An ordered monolayer of the carboxylic acid C8H8O2 (R-COOH → RCOO* + ½ H2, R = benzyl) on (0001) face of bare cobalt (4.76 molecules per square nanometre, with 2 in the computational cell) was studied in rev-vdW-DF2 (remark: this kind of calculation missed its lab check; such tilts were far too large), where its mean polar angle of the tail axes w.r.t. the surface normal equals 40 deg.
C substituting for O next to La substituting for Zr (CO–LaZr) in baddeleyite (ZrO$_2$) (charge +3, on the O site with 3 Zr at 2.05 to 2.16 Å, atom: C with 2 O at 1.31 to 1.32 Å and 2 Zr at 2.47 to 2.62 Å, part of the defect) was studied in HSE06 ΔSCF on r²SCAN geometries (remark: such values missed their lab check), where its C 1s XPS chemical shift vs. interstitial C (q = +4) equals -3.35 eV.
Within rev-vdW-DF2//r²SCAN+rVV10, the reaction O-H* + TiCl4 → O-TiCl3* + HCl (first ligand exchange) on hydroxylated hexagonal-phase La$_2$O$_3$ (0001) (OH coverage = 10.0 nm⁻²) (1.20 nm² surface cell) (remark: r2SCAN+rVV10 missed its lab check on barriers; the products lie above the transition state; the saddle covers only part of the step) is found to have an E$_{TS}$ − E(separated reactants) of -2.43 eV.
gaseous BBr2 (name: boron dibromide) was studied in binary-encounter-Bethe (BEB) theory on Hartree-Fock orbitals with an ωB97M-V threshold (remark: this method missed its lab check), where its maximum total electron ionization cross section σ$_{max}$ equals 9.59 Å².
Within r²SCAN+rVV10, an interstitial H defect in the near-interface region of an amorphous HfO$_2$/monolayer MoS$_2$ stack (0.4 Å inside 1L MoS$_2$ from interface #2, 1 O neighbours at charge +1, 1 Hf neighbours at charge -1) (remark: one site in one model; shallow levels aren't counted) is found to have an energetically favoured defect charge q throughout the energy gap of single-layer MoS$_2$ of 1 e.
The band of the S-O stretch of O bonded to S (one mode per cell) at the reacting site after the step OH* + MeSO3H → O3SMe* + H2O on hydroxylated monoclinic HfO2(-111), with 2.3 terminal OH and 2.3 bridging OH per nm² (1.3 nm² cell) was studied in r²SCAN+rVV10 (remark: not checked against measurements; the product may have lower forms), where its IR intensity per cell with the field normal to the surface equals 30 km/mol.
An O atom (of a hydroxyl; neighbours Zn at 1.96 Å (which has 5 O), Zn at 2.02 Å (4 O), Zn at 2.03 Å (4 O); H at 0.968 Å; 0.97 Å from the defect) at interstitial H (charge +1; as a hydroxyl; nearest metals Zn at 2.5 Å, Zn at 2.6 Å, Zn at 2.6 Å, Zn at 2.7 Å and Zn at 2.9 Å) in amorphous In-Zn mixed oxide with a molar In-to-Zn ratio of 1:2 was studied in r²SCAN with a full core hole (remark: such values missed their lab check; a learned potential made the glass), where its O K-edge absorption onset shift relative to the same atom without the defect equals 1.60 eV and its centre-of-gravity shift of the O K-edge absorption spectrum with respect to the same atom in the defect-free cell equals 0.75 eV.
Within PBEsol (partly with r²SCAN force constants) + T-matrix and Boltzmann transport, Cd substituting for In (CdIn) in zinc blende InAs in F$\bar{4}$3m, No. 216 (-1 charge state, 1 × 10²⁰ defects per cm³, excluding phonon scattering by free carriers) (remark: the same calculation in r2SCAN missed its lab check on dopants that give free carriers; the host's gap nearly or wholly closes in this functional) is found to have an average phonon-defect scattering rate at 0.5 THz due to the mass difference only of 3.5e-05 ns⁻¹, an average phonon-defect scattering rate at 1 THz due to the mass difference only of 0.0013 ns⁻¹, an average phonon-defect scattering rate at 1.5 THz due to the mass difference only of 0.029 ns⁻¹ and an average phonon-defect scattering rate at 2 THz due to the mass difference only of 0.024 ns⁻¹.
Within optB88-vdW//rev-vdW-DF2, the reaction Ir(EtCp)(chd)* → Ir(chd)* + (EtCp)* on Ir(211) precovered with 5.5 H per nm² (1.82 nm² cell, chd: 1,3-cyclohexadiene) (remark: the same calculation in rev-vdW-DF2 missed its lab check on clean surfaces' barriers) is found to have an E$_{TS}$ relative to the gas-phase reactant of -3.25 eV and a ΔE$_a$,app (covered − clean), with gas-phase reference states of 1.48 eV.
Within DFT (r2SCAN), an In atom (neighbours O at 2.01, 2.06, 2.09, 2.27 and 2.54 Å; nearest metal Ga at 3.30 Å; 3.92 Å from the defect) at an O vacancy with one H 3.2 Å away (charge 0; as H on metal; the missing O was bonded to 1 In and 2 Ga; the metals nearest to the vacant site are In at 1.6 Å, Ga at 2.0 Å, Ga at 2.7 Å, Ga at 3.5 Å and In at 3.7 Å) in amorphous In-Ga oxide (In:Ga = 1:1) (remark: a learned potential made the glass; this form is never the stable one in HSE06) is found to have a s-orbital spin population in the atom's PAW sphere of 0.002 electrons, a p-projected spin density integrated over the atomic PAW sphere of 0.001 electrons and a d-orbital spin population in the atom's PAW sphere of 0.001 electrons.
Si substituting for B next to Si substituting for B (SiB–SiB) in c-BN (charge +1, spin 1/2, about C2v symmetry, nucleus: N with 4 B at 1.57 to 1.58 Å, 2.93 Å from the atom with the most spin) was studied in DD-PBE0 on HSE06 geometries, where its ¹⁴N Fermi contact hyperfine constant equals 8.60 MHz, its axial part b of the ¹⁴N hyperfine interaction (A∥ = a$_{iso}$ + 2b) equals 0.76 MHz, its quadrupolar coupling constant C$_Q$ for nitrogen-14 equals 0.43 MHz and its site spin magnetisation (Voronoi-cell integration) equals 0.018 electrons.
Within r²SCAN on HSE06 geometries, Sr on Hf's site next to Ti on Hf's site in HfZrO4 in Pc (polar orthorhombic phase, Hf and Zr in alternate (001) planes, charge -1, spin 1/2, about C1 symmetry, nucleus: Zr with 7 O at 2.02 to 2.40 Å, 2.1 Å from the atom with the most spin) (remark: this charge is never the stable one; the isotropic part is numerically unsure by about 3 MHz; the isotropic part lacks core polarization; in a test radical the isotropic part was over 25% off the all-electron value) is found to have an a$_{iso}$(⁹¹Zr) of 11.4 MHz.
Within DFT (r2SCAN), a Mn interstitial defect ($\mathrm{Mn_{i}}$) in RuSi in Pm$\bar{3}$m, No. 221 (remark: not checked against measurements; it pushes an atom of Si off its site) is found to have a dissolution energy of Mn, referenced to bulk Mn of 6.36 eV.
An In atom (bonded to 6 O; 3.83 Å from the defect) at two interstitial H from a split H2 (charge 0; as one H on metal and a hydroxyl; the metals nearest to either H are In at 1.9 Å, Zn at 2.4 Å, Zn at 2.4 Å, Zn at 2.5 Å and Zn at 2.5 Å) in amorphous indium gallium zinc oxide with an atomic ratio of In:Ga:Zn = 2:1:2 was studied in DFT (r2SCAN) (remark: such values missed their lab check, which had only other elements; a learned potential made the glass; the sign means little, as η is near 1), where its ¹¹⁵In C_Q equals -99 MHz and its EFG asymmetry parameter η equals 0.91.
An In atom (neighbours O at 2.10, 2.12, 2.18, 2.21, 2.24 and 2.27 Å; nearest metal Zn at 3.14 Å; 3.05 Å from the defect) at interstitial H (charge +1; as a hydroxyl; nearest metals In at 2.6 Å, In at 2.7 Å, In at 2.8 Å, Zn at 3.0 Å and In at 3.1 Å) in amorphous In-Zn mixed oxide with a molar In-to-Zn ratio of 1:1 was studied in HSE06 ΔSCF on r²SCAN geometries (remark: not checked against measurements; a learned potential made the glass; without the cell's charged background, about 0.2 eV higher per unit of positive charge), where its ΔBE(In 3d) relative to the In mean in the defect-free film equals 0.16 eV.
Interstitial Al in alpha-Al2O3 in R-3c (net spin 0 μB at charge -1 and 1 μB at charge -2, in a metastable form at charge -1) was studied in DFT (r2SCAN) (remark: a lower electronic state was found; such values missed their lab check), where its reorganization energy in charge state -1, from the optimized geometry of charge state -2 equals 1.62 eV, its Huang–Rhys factor for lattice relaxation after the charge-state change -2 → -1, evaluated in charge state -1 equals 34, its energy of the effective phonon mode at charge -1, 1D configuration coordinate for the -1/-2 transition equals 40 meV, its energy of the effective phonon mode at charge -2, 1D configuration coordinate for the -1/-2 transition equals 52 meV and its emission linewidth at 0 K for hole capture by the -2 charge state equals 0.57 eV.
InAlP$_2$:Si (P-4m2, [Si] = 6.8×10²⁰ cm⁻³, 6.25% of Al sites) (ordered-alloy model without spin-orbit coupling, periodic arrangement of neutral dopant atoms, undoped bulk r2SCAN cell dimensions) was studied in HSE06 on r²SCAN geometries (remark: not checked against measurements; the sampled k-points may miss some valleys), where its E$_F$ − E$_{CBM}$ equals 0.250 eV.
Within LC-ωPBE + transition-state theory with a kT/h prefactor, near-interface O vacancy in SiO$_2$/Si(110) (5.0 Å into the amorphous SiO2 from interface 1, total charge 0, reaction: Si-Si + a free H atom → Si• + H-Si, or a bridge of H) (remark: one path at one site in one model; not checked against measurements) is found to have an order of magnitude, log10(k/s⁻¹), of the forward rate with zero-point vibrational energy correction at 125 °C of -7.5, an order of magnitude, log10(k/s⁻¹), of the forward rate with zero-point vibrational energy correction at 400 °C of 1.1, a base-10 logarithm of the reverse rate constant (s⁻¹) including zero-point energy at 125 °C of -25.5 and a base-10 logarithm of the reverse rate constant (s⁻¹) including zero-point energy at 400 °C of -9.6.
One impact of a neutral 15 eV Ar atom on Cl/Cu(111) with 9.1 Cl per nm² added to the bare surface (0° incidence, aimed 0.1 Å from the midpoint of the widest opening between the uppermost atoms, line of flight 0.09 Å from a Cu atom lying 0.5 Å beneath the top and 1.39 Å from another Cu atom lying 2.5 Å beneath the top, T$_{slab}$ = 0 K, depths below the topmost host atom (negative above)) was studied in r²SCAN molecular dynamics (remark: one trajectory, not a mean), where its kinetic energy of the substrate at t = 1.3 fs equals 0.00 eV, its kinetic energy of the substrate at t = 8.9 fs equals 0.00 eV, its kinetic energy of the substrate at t = 16.6 fs equals 0.00 eV, its kinetic energy of the substrate at t = 24.3 fs equals 0.01 eV, its kinetic energy of the substrate at t = 34.9 fs equals 3.48 eV and its kinetic energy of the substrate at t = 60.2 fs equals 6.56 eV.
Hf on Ge's site next to Hf on Ge's site in α-quartz GeO2 in P3121 (charge +1, spin 1/2, about C1 symmetry, nucleus: Ge with 4 O at 1.73 to 1.74 Å, 3.36 Å from the atom with the most spin) was studied in hybrid DFT (HSE06) (remark: a lower, rearranged state exists; the sign means little, as η is near 1), where its ⁷³Ge quadrupolar coupling constant equals -16.5 MHz and its EFG asymmetry parameter η equals 0.99.
Within ωB97X-D3(BJ), the gas-phase protolysis NbBr5 + CH3CH(CH3)OH → Nb(CH3CH(CH3)O)Br4 + HBr is found to have a ΔS‡ (298 K, 1 bar, singlet path, vs. separated reactants) of -182.8 J/(mol K) and a ΔE$_{ZPE}$ (singlet TS minus separated reactants) of -11.0 kJ/mol.
an adatom of Re on free-standing monolayer 2H-MoS2 was studied in rev-vdW-DF2 (remark: the same atoms are lower as another defect; such values missed their lab check), where its (0/-1) thermodynamic transition level above the valence band edge equals 1.43 eV, its (0/-1) thermodynamic transition level below the conduction band edge equals 0.30 eV and its (0/-1) charge transition level relative to the vacuum level equals -4.73 eV.
an O vacancy near the interface of a HfO$_2$ and SiO$_2$ bilayer on Si(001), HfO$_2$ outermost (2.3 Å into the amorphous SiO2 from interface 3, the second interface of SiO2 with HfO2, at a site bonded to 2 Si, Fermi level at the VBM of Si, against O2 molecules) was studied in hybrid DFT (HSE06) (remark: one site in one model; not checked against measurements), where its E$_f$ (q = 0) equals 5.68 eV.
interstitial N in the Rh(100) subsurface (nitrogen overlayer of 10.4 atoms/nm² (6 per cell), most loosely bound atom at its most stable interstitial site within a depth of 2.15 Å, others left adsorbed) was studied in rev-vdW-DF2 (remark: a whole plane shifted sideways, so it may depend on the slab's size; metastable, as a structure with one of the layer's atoms under the surface lies lower), where its N height above the topmost atoms of the clean surface equals -0.61 angstrom, its distance from the nitrogen atom to its nearest rhodium neighbor equals 1.88 angstrom, its nearest-neighbor N–N distance between this atom and the rest of the layer equals 3.21 angstrom and its net charge on nitrogen (Bader partitioning) equals -0.74 e.
Within harmonic transition-state theory on optB88-vdW//rev-vdW-DF2, IrCl(CO)$_3$* scission to Ir(CO)$_3$* + Cl* on Si-terminated IrSi (011) (axis convention b < a < c) precovered by 19.1 Ir nm⁻² (surface cell area 1.57 nm²) (remark: the same calculation in rev-vdW-DF2 missed its lab check on clean surfaces' barriers; may be too fast, as any rise to the separated fragments isn't counted) is found to have a log10 of the reactive sticking coefficient at 300 °C of 0.0.
the wet chemical oxidation of the Si-Si bond in silicon (cluster model SiH(SiH$_3$)$_2$-SiH$_3$) by aqueous HO$_2$⁻ (stepwise oxidative pathway, 1 M etchant, 4 added explicit waters) was studied in ωB97M-V/SMD//B3LYP-D4 (remark: this method missed its lab check; the change with temperature is unreliable), where its Gibbs free energy barrier at 80 °C (largest rise from the reactants or any preceding minimum) equals 60.7 kJ/mol and its decadic logarithm of the Eyring–Polanyi rate per bond in s⁻¹ at 80 °C with etchant at 1 mol dm⁻³ equals 3.9.
the reaction chd* → cyclo[CH$_2$CHCHCHCHCH]* + H* on Mo(110) precovered with 1.7 C$_6$H$_6$ per nm² (1.75 nm² cell, chd: 1,3-cyclohexadiene) was studied in RPBE//rev-vdW-DF2 (remark: any barrier to entering the layer is left out), where its E$_{TS}$ relative to the gas-phase reactant equals -0.28 eV.
Within CCSD(T)//ωB97X-D3(BJ), the gas-phase dissociative electron attachment e⁻ + BCl3(PMe3) → BCl2(PMe3) + Cl⁻ (remark: not checked against measurements) is found to have a thermodynamic threshold energy at 0 K of 1.15 eV.
Within DFT (PBEsol), a random distribution of Hf on the W sublattice of W in Im$\bar{3}$m, No. 229 (3.0 defects per 100 lattice sites) is found to have a density of states at the Fermi level of 0.42 states/(eV atom).
Within r²SCAN+rVV10//rev-vdW-DF2, the reaction Al(acac)(CH3)* → Al(acac)* + CH3* on Al/Ru-terminated RuAl(110) (acac: acetylacetonate) (remark: the same calculation in rev-vdW-DF2 missed its lab check; the slab's lower magnetic state isn't used) is found to have an intrinsic activation energy of the surface step, from the adsorbed reactant of 0.58 eV.
Within RPBE on rescaled r²SCAN geometries, the As–As solute pair (both atoms on Si lattice sites) in NiSi in Pnma, No. 62 (MnP-type, supercell with 96 lattice sites, 3.19 Å apart after relaxation, sites 3.16 Å apart in the perfect lattice, 2 host neighbours in common) (remark: not checked against measurements) is found to have a binding energy E$_b$ (positive values indicate an attractive interaction) of 0.027 eV.
Within HSE06-D3(BJ)//r²SCAN+rVV10 with a ωB97M-V cluster correction, the etch step (*Si)2(*SiF)Si• + SF4(g) → (*Si)2(*SiF)SiF + SF3(g) (the dangling bond taking F from SF4) on F-Si(100) surface (2×1, 1 F on each dimer atom) (1.18 nm² surface cell) (remark: r2SCAN+rVV10 missed its lab check on barriers; semilocal DFT tends to lower or remove radicals' barriers) is found to have an activation energy E$_a$ with respect to the adsorbed reactant state of 0.25 eV, an energy of the transition state with respect to the infinitely separated reactants of 0.13 eV and a reverse activation barrier measured from an intermediate state of 2.11 eV.